a-HfO2 (6.7 OH/nm²), reaction O-H* + HfCpCl3 → O-Hf(C5H5)Cl2* + HCl (HfCpCl3 = trichloro(cyclopentadienyl)hafnium) at a full inhibitor layer of bis(dimethylamino)dimethylsilane (bound by SiMe2(NMe2)2 + H* → SiC4H12N* + C2H7N; 1.7 per nm²), A = 1.19 nm² per cell
functional: r²SCAN+rVV10
remark: not checked against measurements; one patch of a glass that a learned potential made
reaction energy (from the separated reactants to the separated products): 0.88 eV

hydrogenated amorphous silicon carbonitride (a-SiCN:H, 39 at.% H, Si36N22C28H54 cell), reaction Si-H + H2 → Si-H + H2 of one molecule with one Si-H bond, attack at Si with 1 H, 1 N and 2 C nearest neighbors, breaking a typical 1.48 Å bond to H, itself attached to 1 Si
functional: rev-vdW-DF2 on r²SCAN+rVV10 geometries
remark: the same calculation in r2SCAN+rVV10 missed its lab check on reaction energies; the glass is a bond-switching model; an exchange, so it measures only a rearrangement of the glass
reaction energy (from the free gas and the empty glass, with the by-product removed to the gas, negative if favourable): 0.00 eV

the reaction CH3O* → HCHO* + H* on Al-terminated Al3Ta(110)
functional: rev-vdW-DF2
remark: not checked against measurements
reaction energy (each species adsorbed separately): 1.21 eV

hydroxylated monoclinic ZrO2 (-111) surface with a bridging OH density of 4.5 nm⁻², reaction [C4H9S]* + MoCl5 → Cl* + [C4H9S]MoCl4 at a full inhibitor layer of butanethiol (bound by BuSH + OH* → C4H9S* + H2O; 3.0 per nm²), less one molecule per cell,, A = 1.33 nm² per cell
functional: optB88-vdW//r²SCAN+rVV10
remark: not checked against measurements; in the adsorbed product the ligand only bridges to the surface
reaction energy (from the separated reactants to the adsorbed products): -2.22 eV

amorphous SiO2 with 4.1 OH per nm², reaction [C4H7O2]* + Mo(CO)6 → [C4H7O2]Mo(CO)5* + CO at a full inhibitor layer of butanoic acid (bound by nPrCOOH + OH* → C4H7O2* + H2O; 3.4 per nm²), 1.45 nm² cell
functional: ωB97M-V//r²SCAN+rVV10
remark: not checked against measurements; one patch of a glass that a learned potential made; the separated products may be too high; the slab has a lower form
reaction energy (from the separated reactants to the separated products): 0.18 eV

bare Cu(111), reaction AlMe3 → AlMe2* + Me* (AlMe3 = trimethylaluminium) at a full inhibitor layer of acetic acid (bound by AcOH → C2H3O2* + ½ H2; 6.7 per nm²), 1.48 nm² cell
functional: optB88-vdW//r²SCAN+rVV10
remark: not checked against measurements; the inhibitors move aside, over an unknown barrier
reaction energy (from the separated reactants to the adsorbed products): -1.52 eV

*CHCHCCHC + *O → *CCHCCHC + *OH on Ni(111)
functional: r²SCAN+rVV10//rev-vdW-DF2
remark: not checked against measurements
reaction energy (each species adsorbed separately): 0.23 eV

W(110) with its terrace covered by 8.0 F per nm², etch step *WOF + *F → WOF2(g) (the W is an adatom, and takes F from the terrace), surface area of 1.13 nm² per cell
functional: rev-vdW-DF2//r²SCAN+rVV10
remark: not checked against measurements; a structure isn't fully relaxed; its electronic state is in doubt; other bonds change too; the open-shell product is less sure
reaction energy (to the separated products): 4.06 eV
desorption energy of the gaseous product (from its lowest adsorbed form found): 3.98 eV